DFT results

Crystal; Symmetry; Method; Remark; Energy relative to the composition-weighted average of LaSe2 and LaS2 in their P21/c forms [meV per atom]
La4Se7S; P1, triclinic; MS1; doubtful: it includes the strain energy of another functional's geometry; -2.423